Simulation summary

At the r2SCAN+rVV10//rev-vdW-DF2 level, the bimolecular surface reaction of RuCl₂(CO)₃ and BH₂ adsorbates to RuCl(CO)₃ and BH₂Cl adsorbates on the (0001) face of ruthenium (remark: this method puts whole depositions too far uphill) shows a reaction energy relative to isolated adsorbed species, without coadsorbate interactions of -0.50 eV. According to rev-vdW-DF2, the decomposition of adsorbed Ir(hfac)(CO) to adsorbed Ir(CO) and adsorbed hexafluoroacetylacetonate on Ir(211) (hfac: hexafluoroacetylacetonate) (remark: this method puts whole depositions too far uphill) has a reaction energy relative to isolated adsorbed species, without coadsorbate interactions of -0.36 eV. At the optB88-vdW//rev-vdW-DF2 level, the reaction SiFI2* → SiI2* + F* on Si-terminated C49-TiSi2(021) (axes a < c < b) (remark: not checked against measurements; an adsorbate has partly split) shows a reaction energy relative to isolated adsorbed species, without coadsorbate interactions of -0.15 eV. According to optB88-vdW//r2SCAN+rVV10, the reaction MeSO3H → O3SMe* + H* (by O-H scission; MeSO3H = methanesulfonic acid) on bare Mo(110) (1.12 nm² cell) (remark: not checked against measurements) has an adsorbed-product state energy with respect to the isolated reactants (with annealing of the surface) of -3.23 eV. At the HSE06-D3(BJ)//r2SCAN+rVV10 level, the reaction O-H* + HfCp(NMe2)3 → O-Hf(C5H5)(NMe2)2* + HNMe2 (HfCp(NMe2)3 = (cyclopentadienyl)tris(dimethylamido)hafnium) at a full inhibitor layer of butyl(dimethylamino)dimethylsilane (bound by SiMe2(nBu)(NMe2) + H* → SiC6H15* + C2H7N; 2.1 per nm²) on amorphous SiO2 with 4.1 OH per nm² (1.45 nm² cell) (remark: not checked against measurements; one patch of a glass that a learned potential made; the separated products may be too high; the slab has a lower form) shows a reaction energy between isolated reactants and isolated products of -0.74 eV. According to rev-vdW-DF2, the reaction SiHBr2* → SiHBr* + Br* on Si-terminated ZrSi2(021) (axes c < a < b) (remark: not checked against measurements) has a reaction energy relative to isolated adsorbed species, without coadsorbate interactions of -0.74 eV. According to rev-vdW-DF2, the bond scission of adsorbed Al(CH₃)F₂ that gives Al(CH₃)F* and F* on tungsten (110) (remark: this method puts whole depositions too far uphill) has a reaction energy relative to isolated adsorbed species, without coadsorbate interactions of 0.52 eV. At the rev-vdW-DF2//r2SCAN+rVV10 level, the reaction F* + H* → HF(g) (recombinative desorption) at neighbouring atoms of two dimers in one row (Si-F and Si-H) on otherwise clean Si(001)-2×1 (2.36 nm² cell) (remark: not checked against measurements) shows a net reaction energy to the desorbed, separated products of 2.52 eV, a surface reaction energy excluding product desorption of 2.38 eV and a ΔE_des of the gaseous product of 0.14 eV. According to ωB97M-V//r2SCAN+rVV10, the reaction N-H* + Ru(EtCp)(dmpd) → N-Ru(dmpd)* + EtCpH (Ru(EtCp)(dmpd) = (2,4-dimethylpentadienyl)(ethylcyclopentadienyl)ruthenium) on amorphous Si3N4 with 4.3 NH2 and 4.3 NH per nm² (1.16 nm² cell) (remark: not checked against measurements; its edge-sharing tetrahedra may be unusually reactive; one patch of a glass that a learned potential made; the slab has a lower form) has an E(adsorbed products) − E(separated reactants) of 0.84 eV, a reaction energy between isolated reactants and isolated products of 1.67 eV and a gaseous product desorption energy of 0.84 eV. At the optB88-vdW//rev-vdW-DF2 level, the reaction NH3* + O* → NH2* + OH* on Si-terminated hexagonal MoSi2(10-11) (remark: not checked against measurements) shows a reaction energy relative to isolated adsorbed species, without coadsorbate interactions of -0.47 eV. According to optB88-vdW//r2SCAN+rVV10, the reaction [C4H9S]* + TiCl4 → Cl* + [C4H9S]TiCl3 at a full inhibitor layer of butanethiol (bound by BuSH + OH* → C4H9S* + H2O; 2.7 per nm²) on a-TiO₂ (4.1 OH/nm²) (1.46 nm² periodic slab model) (remark: not checked against measurements; one patch of a glass that a learned potential made) has a reaction energy between isolated reactants and isolated products of 0.44 eV. According to rev-vdW-DF2//r2SCAN+rVV10, the reaction RuO4 → RuO3* + O* at a full inhibitor layer of CF3COOH (bound by CF3COOH → C2O2F3* + ½ H2; 5.6 per nm²) on bare TiN(100) (1.78 nm² cell) (remark: not checked against measurements; other bonds change too; the inhibitors move aside, over an unknown barrier) has an E(adsorbed products) − E(separated reactants) of 1.00 eV. According to RPBE//rev-vdW-DF2, the reaction of Ni(tmeda)Cl₂* with Al(C₂H₅)₂* to form Ni(tmeda)Cl* and Al(C₂H₅)₂Cl* on Al/Ni-terminated NiAl(110) (tmeda: tetramethylethylenediamine) (remark: this method puts whole depositions too far uphill) has a reaction energy relative to isolated adsorbed species, without coadsorbate interactions of -0.80 eV. At the RPBE//rev-vdW-DF2 level, the fragmentation of adsorbed SiH₂N(CH₃)₂ into N(CH₃)₂ and SiH₂ adspecies on Si-terminated Mo₃Si(110) (remark: not checked against measurements) shows a reaction energy relative to isolated adsorbed species, without coadsorbate interactions of 0.32 eV. At the r2SCAN+rVV10//rev-vdW-DF2 level, the reaction cyclo[C(CH2CH3)CH2CH2CHCH]* → EtCpH* + H* on Si-terminated CoSi2(111) (EtCpH: 1-ethylcyclopentadiene) (remark: not checked against measurements) shows a reaction energy relative to isolated adsorbed species, without coadsorbate interactions of -0.07 eV. At the r2SCAN+rVV10//rev-vdW-DF2 level, the reaction SiO* → O* + Si* on Rh(211) (remark: not checked against measurements; the slab's lower magnetic state isn't used) shows a reaction energy relative to isolated adsorbed species, without coadsorbate interactions of 0.35 eV. According to r2SCAN+rVV10//rev-vdW-DF2, the formation of Cu(acac)* and acac* from Cu(acac)2* on Cu(111) (acac: acetylacetonate) (remark: this method puts whole depositions too far uphill) has a reaction energy relative to isolated adsorbed species, without coadsorbate interactions of -0.05 eV. At the r2SCAN on r2SCAN+rVV10 geometries level, the reaction Si-F + H2O → Si-OH + HF of one molecule with one Si-F bond in amorphous Si₃₆F₈O₆₈ representing fluorosilicate glass (SiOF) with 7 at.% F (mean of representative bonds, n = 3) (remark: the same calculation in r2SCAN+rVV10 missed its lab check on reaction energies; the glass is a bond-switching model) shows a reaction energy E_rxn (w.r.t. the isolated molecule and bare glass, by-product outgassed, negative if downhill) of 0.36 eV. According to rev-vdW-DF2, the fragmentation of adsorbed SiBr₂CH₃ into CH₃ and SiBr₂ adspecies on Si-terminated NbSi₂(101̄2) (remark: not checked against measurements) has a reaction energy relative to isolated adsorbed species, without coadsorbate interactions of 0.01 eV. According to ωB97M-V//r2SCAN+rVV10, the reaction PH2(tBu) → PH(tBu)* + H* (PH2(tBu) = (tert-butyl)phosphine) on a-HfO₂ (6.7 OH/nm²) (1.19 nm² periodic slab model) (remark: not checked against measurements; one patch of a glass that a learned potential made) has an E(adsorbed products) − E(separated reactants) of 0.81 eV. According to r2SCAN+rVV10, the reaction SiMe3(NMe2) → SiMe3* + NMe2* (SiMe3(NMe2) = (dimethylamino)trimethylsilane) on clean (0001) facet of Co (0.84 nm² periodic slab model) (remark: not checked against measurements) has an E(adsorbed products) − E(separated reactants) of -1.26 eV. According to RPBE//r2SCAN+rVV10, the etch step *Al + *Cl → AlCl(g) (the Al is an adatom, and takes Cl from the terrace) on Al(111) with 0.9 Cl per nm² on its terrace (1.10 nm² cell) (remark: not checked against measurements) has an energy change of reaction through to fully separated products of 0.56 eV, a reaction energy excluding product desorption of -0.06 eV, an energy change on desorption of the gaseous product of 0.62 eV, a reaction energy to the most stable adsorbed product state found of -0.58 eV and an energy to desorb the gaseous product from its lowest-energy adsorbed form found of 1.14 eV. At the RPBE//rev-vdW-DF2 level, bond cleavage in CH₃NH₂* yielding CH₂NH₂* + H* on ε-TaN(101̄1) terminated by N atoms (remark: not checked against measurements) shows a reaction energy relative to isolated adsorbed species, without coadsorbate interactions of -0.39 eV.